| Compound | Space group | Case | Method | Result | experiment |
|---|---|---|---|---|---|
| yttrium indium gallium oxide YIn₂GaO₆ | R3 | - | GGA-PBE | lowest optical-branch frequency at the BZ center (negative for an imaginary mode) 130.9 cm-1 | - |
| cobalt platinum silicide CoPt₂Si₆ | Immm | - | GGA-PBE | lowest optical-branch frequency at the BZ center (negative for an imaginary mode) 87.00 cm-1 | - |
| hafnium palladium sulfide HfPdS₄ | P2/m | - | rVV10 | lowest optical-branch frequency at the BZ center (negative for an imaginary mode) -41.88 cm-1 | - |
| GaAl₂AsSb₂ | Cm | - | LDA | lowest optical-branch frequency at the BZ center (negative for an imaginary mode) 62.82 cm-1 | - |
| In2SbAs | P-4m2 | +3% uniaxial strain along [001] | WC | lowest optical-branch frequency at the BZ center (negative for an imaginary mode) 33.14 cm-1 | - |
| rutile hafnia | - | under uniaxial strain of +2.4% in the [100] direction | GGA-PBEsol | lowest optical-branch frequency at the BZ center (negative for an imaginary mode) 96.74 cm-1; average electronic part of the relative permittivity 4.722 | unstrained HfO2 (phase not stated): electronic permittivity = 4 (refractive index squared) |
| WMoS4 | - | sheet, +3% uniaxial strain in its plane, at right angles to a shortest lattice vector, other dimensions held | GFN1-xTB (tight binding) | lowest optical-branch frequency at the BZ center (negative for an imaginary mode) 112.9 cm-1 | - |
| ordered PtGe₀.₄Si₀.₆ | P4/mmm | - | GGA-PBEsol | lowest optical-branch frequency at the BZ center (negative for an imaginary mode) -39.69 cm-1 | - |
| magnesium metasilicate | Ibam | - | MACE-MPA-0+D3(BJ) (machine-learned potential) | lowest optical-branch frequency at the BZ center (negative for an imaginary mode) -26.46 cm-1 | - |
| Na₄BaS₂Cl₂ | P4/mmm | - | GGA-PBEsol | lowest optical-branch frequency at the BZ center (negative for an imaginary mode) -30.01 cm-1; average electronic part of the relative permittivity 3.116; isotropically averaged refractive index n(λ → ∞) 1.765; refractive index difference n_e − n_o 0.129 | - |
| ordered ZnSe₀.₅Te₀.₅ | P3m1 | - | GGA-PBE | lowest optical-branch frequency at the BZ center (negative for an imaginary mode) 44.35 cm-1 | - |
| HfSiC2 | P3m1 | - | r²SCAN | lowest optical-branch frequency at the BZ center (negative for an imaginary mode) 36.99 cm-1; average electronic part of the relative permittivity 10.09; isotropically averaged refractive index n(λ → ∞) 3.177 | - |
| Ce-Sn compound Ce₃Sn | Pm3̄m | - | PET-OMat-S (machine-learned potential) | lowest optical-branch frequency at the BZ center (negative for an imaginary mode) 80.91 cm-1 | - |
| graphite (carbon) | P6₃/mmc | -1% biaxial strain parallel to (0001) | LDA | lowest optical-branch frequency at the BZ center (negative for an imaginary mode) 44.55 cm-1 | - |
| TiSTe | - | two-dimensional crystal, +2% in-plane biaxial strain | r²SCAN | lowest optical-branch frequency at the BZ center (negative for an imaginary mode) 116.6 cm-1 | - |
| hafnium silicon telluride | - | two-dimensional crystal | GGA-PBEsol | lowest optical-branch frequency at the BZ center (negative for an imaginary mode) 59.68 cm-1 | - |
| L12-ordered Fe₃Pt | - | under an applied pressure of 9 GPa | GGA-PBE | lowest optical-branch frequency at the BZ center (negative for an imaginary mode) 143.3 cm-1 | - |
| ordered InTe₀.₅Se₀.₅ | R3m | - | PET-MAD-S 1.6+D3(BJ) (machine-learned potential) | lowest optical-branch frequency at the BZ center (negative for an imaginary mode) 35.10 cm-1 | - |
| ordered Zr₀.₂₅Ti₀.₇₅O₂ | P2 | - | rigid-ion Morse (force field) | lowest optical-branch frequency at the BZ center (negative for an imaginary mode) 203.2 cm-1 | - |
| strontium palladium oxide Sr₂PdO₃ | Immm | +1.5% biaxial strain parallel to (100) | MACE-MPA-0 (machine-learned potential) | lowest optical-branch frequency at the BZ center (negative for an imaginary mode) -51.32 cm-1 | - |
| α-gallium nitride | - | +1.5% biaxial strain parallel to (0001) | GFN1-xTB (tight binding) | lowest optical-branch frequency at the BZ center (negative for an imaginary mode) 96.23 cm-1 | - |
| cuprite (copper(I) oxide) | - | under uniaxial strain of -1.5% in the [111] direction | rigid-ion Morse (force field) | lowest optical-branch frequency at the BZ center (negative for an imaginary mode) -41.86 cm-1 | - |
| La₂Ga₂P₂SbAs | Pmm2 | - | SevenNet-0 (machine-learned potential) | lowest optical-branch frequency at the BZ center (negative for an imaginary mode) -47.33 cm-1 | - |
| cadmium mercury zinc selenide CdHg₃Zn₂Se₆ | P3m1 | - | SevenNet-l3i5 (machine-learned potential) | lowest optical-branch frequency at the BZ center (negative for an imaginary mode) 17.43 cm-1 | - |